DFT results

formula & symmetry & system & theory & remark & result \\
\hline
AlTaZrC & P6$_{3}$mc, #186 & (10$\bar{1}$0)-oriented surface, 13.7 Å film & HSE12s & - & average DOS within approximately ±0.2 eV of the Fermi level 0.467 states/eV per atom \\
Ta2WMoP4 & P-6m2 & (11-20) surface, 4.9 Å film & DFT (r2SCAN) & - & average DOS within approximately ±0.2 eV of the Fermi level 0.517 states/eV per atom \\
AlFe$_{2}$ & I4$_{1}$/amd, #141 & (110)-oriented surface, 5.0 Å film & DFT (PBEsol) & - & average DOS within approximately ±0.2 eV of the Fermi level 0.898 states/eV per atom; spin polarisation in the vicinity of the Fermi level -40.78 %; max. atomic spin moment m$_{s}$ 2.534 μ_B \\
kotulskite (PdTe) & P6$_{3}$/mmc, #194 & (10$\bar{1}$0)-oriented surface, 7.2 Å film & HSE03 & - & average DOS within approximately ±0.2 eV of the Fermi level 0.362 states/eV per atom \\
AuLaAs & P3m1, #156 & (11$\bar{2}$0)-oriented surface, 6.6 Å film & DFT (r2SCAN) & - & average DOS within approximately ±0.2 eV of the Fermi level 0.474 states/eV per atom \\
La$_{5}$NS$_{4}$ & R$\bar{3}$m, #166 & (11$\bar{2}$0)-oriented surface, 6.0 Å film & r2SCAN+SOC & - & average DOS within approximately ±0.2 eV of the Fermi level 0.512 states/eV per atom \\
Ca4S3 & R-3m & (10-11) surface, 10.2 Å film & DFT (PBEsol) & - & average DOS within approximately ±0.2 eV of the Fermi level 0.382 states/eV per atom \\
HfSbSe$_{4}$ & C2/m, #12 & nanosheet, 4 layers & r2SCAN+D3(BJ) & - & average DOS within approximately ±0.2 eV of the Fermi level 0.317 states/eV per atom \\
ZrHf$_{3}$CN$_{2}$ & R3m, #160 & (11$\bar{2}$0)-oriented surface, 8.0 Å film & hybrid DFT (HSE06) & - & average DOS within approximately ±0.2 eV of the Fermi level 0.349 states/eV per atom \\
CoCu8 & I4/mmm & - & DFT (PBEsol) & - & average DOS within approximately ±0.2 eV of the Fermi level 0.712 states/eV per atom; spin polarisation in the vicinity of the Fermi level -55.00 %; max. atomic spin moment m$_{s}$ 1.137 μ_B \\
Cr$_{3}$W$_{2}$V & P4/mmm, #123 & (101)-oriented surface, 11.2 Å film & DFT (r2SCAN) & - & average DOS within approximately ±0.2 eV of the Fermi level 0.733 states/eV per atom \\
Ag5Al & P-62m & (10-10) surface, 12.8 Å film & DFT (r2SCAN) & doubtful & average DOS within approximately ±0.2 eV of the Fermi level 0.349 states/eV per atom \\
Ag2PdSn & P-6m2 & (11-20) surface, 4.5 Å film & DFT (r2SCAN) & doubtful & average DOS within approximately ±0.2 eV of the Fermi level 0.514 states/eV per atom \\
Pd3In & P63/mmc & - & DFT (r2SCAN) & - & average DOS within approximately ±0.2 eV of the Fermi level 0.677 states/eV per atom \\
Nb$_{2}$TiCN$_{2}$ & I4/mmm, #139 & - & EV93 & - & average DOS within approximately ±0.2 eV of the Fermi level 0.354 states/eV per atom \\
Ga$_{3}$AuLa$_{3}$Ge$_{2}$ & P$\bar{6}$2m, #189 & - & hybrid DFT (HSE06) & - & average DOS within approximately ±0.2 eV of the Fermi level 0.403 states/eV per atom \\
Hf2Nb2CN2 & Imm2 & (010) surface, 11.1 Å film & vdW-DF3-opt1 & - & average DOS within approximately ±0.2 eV of the Fermi level 0.415 states/eV per atom \\
Al$_{2}$Y$_{4}$O & I4/mmm, #139 & - & DFT (r2SCAN) & - & average DOS within approximately ±0.2 eV of the Fermi level 0.430 states/eV per atom \\
In3NSb2 & I-4m2 & (100) surface, 8.4 Å film & DFT (PBEsol) & - & average DOS within approximately ±0.2 eV of the Fermi level 0.180 states/eV per atom \\
SnZr$_{2}$ & Pnma, #62 & (001)-oriented surface, 13.7 Å film & DFT (r2SCAN) & - & average DOS within approximately ±0.2 eV of the Fermi level 0.861 states/eV per atom \\
Au8Sb & I4/mmm & (100) surface, 8.9 Å film & MS0 & doubtful & average DOS within approximately ±0.2 eV of the Fermi level 0.360 states/eV per atom \\
Sn$_{3}$Ir$_{2}$ & C2/c, #15 & (010)-oriented surface, 6.0 Å film & hybrid DFT (HSE06) & - & average DOS within approximately ±0.2 eV of the Fermi level 0.307 states/eV per atom \\
CoYSi & P4/nmm, #129 & (100)-oriented surface, 3.9 Å film & BEEF-vdW & - & average DOS within approximately ±0.2 eV of the Fermi level 0.778 states/eV per atom \\
ReO$_{3}$ & P6/mmm, #191 & (10$\bar{1}$0)-oriented surface, 12.3 Å film & DFT (LDA) & - & average DOS within approximately ±0.2 eV of the Fermi level 0.264 states/eV per atom \\
CuAuPt$_{2}$ & R$\bar{3}$m, #166 & - & r2SCAN+D3(BJ) & - & average DOS within approximately ±0.2 eV of the Fermi level 0.470 states/eV per atom; mean Fermi velocity ⟨v$_{F}$⟩ 7.381 10⁵ m/s \\
Sr2PtI & P21/m & (100) surface, 12.3 Å film & DFT (PBEsol) & doubtful & average DOS within approximately ±0.2 eV of the Fermi level 0.378 states/eV per atom \\
Cu$_{4}$As & I4/m, #87 & (101)-oriented surface, 9.3 Å film & DFT (PBEsol) & - & average DOS within approximately ±0.2 eV of the Fermi level 0.272 states/eV per atom \\
SnV$_{8}$ & I4/mmm, #139 & - & HISS & - & average DOS within approximately ±0.2 eV of the Fermi level 0.676 states/eV per atom \\
AlAg$_{2}$Sc$_{2}$ & Cmmm, #65 & (110)-oriented surface, 8.4 Å film & DFT (PBEsol) & - & average DOS within approximately ±0.2 eV of the Fermi level 1.012 states/eV per atom \\
Sr2Ca6Ir & Fm-3m & (111) surface, 19.5 Å film & DFT (r2SCAN) & doubtful & average DOS within approximately ±0.2 eV of the Fermi level 0.781 states/eV per atom \\
HfN & P63/mmc & (11-20) surface, 7.9 Å film & DFT (r2SCAN) & - & average DOS within approximately ±0.2 eV of the Fermi level 0.287 states/eV per atom \\
Cr$_{3}$W & - & (110)-cut slab, about 8 Å thick & DFT (LDA) & - & average DOS within approximately ±0.2 eV of the Fermi level 1.042 states/eV per atom \\